Simulation summary

At the DD-r2SCAN level, an oxygen–zirconium divacancy in HfZrO4 (HZO) (No. 7) (1Hf+2Zr-coordinated O site (mean 2.11 Å), net spin polarization 0 μB in the 0 charge state and 1 μB in the -1 charge state) (remark: one charge is never the lowest (negative U)) shows a mass-weighted structural difference ΔQ = (Σ m_i ΔR_i²)^½ between charge states 0 and -1 of 3.83 amu^½ Å and a maximum atomic displacement between charge states 0 and -1 of 0.55 Å.
At the HSE level, the complex formed by F replacing N and Mn replacing Ga in wurtzite gallium nitride (No. 186) (charge -1, spin 5/2, about C1 symmetry, nucleus: Ga with 4 N at 1.92 to 1.95 Å, 3.24 Å from the atom with the most spin) shows a C_Q(⁶⁹Ga) of -9.40 MHz, an EFG asymmetry parameter η of 0.59, a spin density integrated over the atom's Voronoi cell of 0.008 electrons, a N_s↑ − N_s↓ in the atom's PAW sphere of 0.003 electrons, a N_p↑ − N_p↓ in the atom's PAW sphere of 0.003 electrons and a N_d↑ − N_d↓ in the atom's PAW sphere of 0.002 electrons.
At the r2SCAN+rVV10 on r2SCAN geometries level, a single interstitial Rh atom in a-Ta2O5 (charge state q = +2, arithmetic mean over cells) (remark: not checked against measurements; a learned potential made the glass) shows a diffusion barrier for 10 Å of travel starting at the global-minimum site of 1.76 eV.
At the HSE level, the complex formed by N replacing O and a vacancy on the Al sublattice in theta-alumina (charge 0, spin 1, on the Al site with 4 O at a mean 1.77 Å and the O site with 3 Al at a mean 1.83 Å, about Cs symmetry, nucleus: O with 1 N at 1.27 Å and 2 Al at 1.94 to 1.95 Å, 1.27 Å from the atom with the most spin) shows a Fermi contact hyperfine coupling a_iso of ¹⁷O of -27.7 MHz, an anisotropic ¹⁷O hyperfine coupling constant b (A∥ = a + 2b) of 16.1 MHz, a ¹⁷O C_Q of -8.49 MHz, an EFG asymmetry parameter η of 0.33, a spin density integrated over the atom's Voronoi cell of 0.341 electrons and a N_s↑ − N_s↓ in the atom's PAW sphere of 0.008 electrons.